| Crystal | Symmetry | System | Method | Remark | Al 2p XPS binding energy shift from the pristine host (initial-state approximation, one atom 1.6 Å away from the defect center) [eV] | Al 2p XPS binding energy shift from the pristine host (initial-state approximation, one atom 2.6 Å away from the defect center) [eV] | Al 2p XPS binding energy shift from the pristine host (initial-state approximation, one atom 2.7 Å away from the defect center) [eV] | Al 2p XPS binding energy shift from the pristine host (initial-state approximation, one atom 3.0 Å away from the defect center) [eV] | Al 2p XPS binding energy shift from the pristine host (initial-state approximation, one atom 3.3 Å away from the defect center) [eV] | Al 2p XPS binding energy shift from the pristine host (initial-state approximation, one atom 3.6 Å away from the defect center) [eV] |
|---|---|---|---|---|---|---|---|---|---|---|
| alpha-Al2O3 | R-3c | Cl on O's site next to Cl on O's site, charge 0 | r2SCAN | such values missed their lab check, which had only other elements | -1.72 | 0.34 | 0.24 | 0.13 | 0.30 | 0.17 |